Calculated properties

| crystal | space group | system | method | remark | f_res,min from the phonon scattering phase shifts, sharp or broad resonance [THz] |
|---|---|---|---|---|---|
| 3C-silicon carbide | - | Gd-on-C substitution, charge state +3, Gd relaxed off-center | r2SCAN + T-matrix | not checked against measurements; the defect's scattering is probably a little low; a charged defect's resonance can depend on the cell's size | 2.5 |
| α-alumina | R3̄c | Au-on-Al substitution, charge state -2, Au relaxed off-center | r2SCAN + T-matrix | not checked against measurements; the defect's scattering is probably a little low; a charged defect's resonance can depend on the cell's size | 2.3 |
| indium gallium zinc oxide | R3m | Mn-on-Zn substitution, ordered structure, charge state +1, 4 unpaired electrons | r2SCAN + T-matrix | not checked against measurements; the defect's scattering is probably a little low; a charged defect's resonance can depend on the cell's size; leaves out scattering by the defect's spin or reorientation; the real, disordered material conducts heat much less well | 3.0 |